With r²SCAN+rVV10, we obtain for a 2D sheet of ordered SnS0.5Se1.5 [Pm, monoclinic] (2L) (remark: doubtful) an IP of 6.41 eV.

With DFT-PBEsol, we obtain for a 2D sheet of Bi2SSeTe an electron effective mass of 0.10 m0.

Calculations on β-SnTe with rSCAN yield a calculated energy band gap of 0.00 eV. Experimentally, SnTe (Fm-3m) has a band gap of 0.18 eV (NaCl type, at L).

Calculations on ZrTi2N3(100) surface [C2/m, monoclinic] (6.5 Å thin film) with DFT-PBEsol yield a vacuum work function of 2.50 eV.

With SevenNet-0+D3(BJ) (machine-learned potential), we obtain for neutral antisite Ge on the Zn sublattice (Ge_{Zn}) in ZnGeN2 [R-3m, rhombohedral] (28-atom host supercell, chemical potentials taken from the elemental phases) a ΔE_f of 2.38 eV.

Calculations on InCu2Sb [P-6m2, hexagonal] with DFT-PBE yield a volume per atom of 19.4 Å³ per atom.

Calculations on ordered Cs0.5K0.5BiO3 [Fm-3m, cubic] with PBE+D3(BJ) yield an isotropic aggregate V_S of 3.042 km/s and a θ_D^el of 390.5 K.

Calculations on Pd2Ga(001) surface [Pnma, orthorhombic] (11.7 Å thin film) with PET-OMAD-S (machine-learned potential) yield a surface energy of 1.62 J/m^2.